First-principles data

With r²SCAN+rVV10, we obtain for K2PdF4 [C2/m, #12] a net magnetic moment of 0.00 μB per atom.

Calculations on calcite LuBO3 [R-3c, #167] with r2SCAN yield a net magnetic moment of 0.00 μB per atom.